formula & space group & case & theory & remark & result \\
\hline
FrLuSe$_2$ & R$\bar{3}$m, rhombohedral & ε$_{biax}$ = +0.8% in the (10$\bar{1}$0) plane & r2SCAN+SOC & - & cell volume per atom 32.3 Å³/atom \\
HfRh2Cu & Fm-3m & - & HISS+SOC & - & density of states N(E) averaged over approximately E$_F$ ± 0.2 eV 0.366 states/eV per atom; mean Fermi velocity ⟨v$_F$⟩ 7.040 10⁵ m/s \\
weberite-type La$_3$TaO$_7$ & - & -1% strain applied along the [100] axis & PBEsol & - & cell volume per atom 14.6 Å³/atom \\
KTaAs$_2$ & I$\bar{4}$2d, tetragonal & - & r2SCAN & doubtful & ε$_∞$ (isotropic average) 11.64; mean long-wavelength refractive index 3.412 \\